Simulation summary

Formula, Space group, System, Functional, Remark, EA [eV]
MgZrN2, -, "(001) film, about 11 Å thick ({11-20} on the underlying hexagonal axes)", SCAN+rVV10, -, 1.90
ullmannite-type IrSbSe, P213, "(001) surface, 12.4 Å film", TASK, -, 4.21
ZnRb2AsH (010) surface, P2_1/m, 8.4 Å thick, r2SCAN+SOC, -, 1.11
BiCuSr (11-20) surface, P6_3/mmc, 6.9 Å thick, HSE06, -, 3.53
half-Heusler RuVSb (110) surface, F-43m, 12.7 Å thick, r2SCAN+rVV10, -, 4.33
Zn2Cd3S3Se2 (100) surface, Imm2, 6.0 Å thick, r2SCAN, -, 3.87
Bi2SSeI2, Pm, "two-dimensional crystal, layer count 3", rVV10, doubtful, 4.74
PdSeO3, -, two-dimensional crystal, PBEsol, -, 4.30
CoC4N2H4Cl2, Cmmm, "two-dimensional crystal, 1 monolayer", HISS, -, 3.73
SnAg2Se2Te (010) surface, Cmc2_1, 11.3 Å thick, HSE06, -, 4.37
CdMg2S2Se (100) surface, Cmc2_1, 12.3 Å thick, optB86b-vdW, -, 3.74
BiMgSrI, R-3m, "two-dimensional crystal, layer count 2", SCAN, -, 3.57